Computed values

formula  space group  method  calculated minimum vertical gap between the valence and conduction bands [eV]  calculated band gap including spin-orbit coupling [eV]  calculated minimum direct band gap with spin-orbit coupling [eV]
Li₆I₅Br  C2/m  HSE  5.17  4.80  4.80